Simulation summary

Hf3Ti2N5 (space group R-3m) by revPBE → DOS within ~0.2 eV of E$_{F}$ 0.359 states/eV per atom
FeZnO$_{2}$ (space group No. 123) by DFT-PBEsol → DOS within ~0.2 eV of E$_{F}$ 0.464 states/eV per atom, mean Fermi speed 3.999 10⁵ m/s, near-E$_{F}$ spin polarization -56.16 %, maximum spin magnetic moment on a single atom 2.449 μB
Hf3ZrN2 (space group Amm2), at 5 GPa by PW91 → DOS within ~0.2 eV of E$_{F}$ 0.438 states/eV per atom
TiCaB$_{4}$C$_{4}$ (space group No. 83), biaxially strained by -1% in the (001) plane by LAK → DOS within ~0.2 eV of E$_{F}$ 0.128 states/eV per atom
GaEuO$_{3}$ (space group No. 12), ε_[100] = -0.8%, uniaxial by DFT-PBEsol → DOS within ~0.2 eV of E$_{F}$ 0.884 states/eV per atom, near-E$_{F}$ spin polarization 100 %, maximum spin magnetic moment on a single atom 5.956 μB, E(ε) − E(0) 0.334 meV per atom, σ (uniaxial, tension positive) -0.967 GPa
ordered NiSi$_{0.25}$Ge$_{0.75}$ (space group No. 6), biaxially strained by -1% in the (001) plane by DFT-PBE → DOS within ~0.2 eV of E$_{F}$ 0.302 states/eV per atom, half-trace of the in-plane stress tensor (compression negative) -2.555 GPa
NiAs-type titanium monotelluride by DFT-r2SCAN → DOS within ~0.2 eV of E$_{F}$ 0.589 states/eV per atom
CrFeInO$_{4}$ (space group No. 160) by DFT-PBE (remark: doubtful) → DOS within ~0.2 eV of E$_{F}$ 0.646 states/eV per atom